Computed values

Task: estimate the r²SCAN result for IrLa₂Ba in R3̄m.
Answer: E_f -0.48 eV/atom